DFT results

orthorhombic CuLaPtY (Amm2), in the LaYPtPd lattice by HSEsol → calculated electronic band gap 0.00 eV
orthorhombic Co₂CsO₄Rb₃ (Amm2) by HSE06 hybrid DFT → calculated electronic band gap 2.56 eV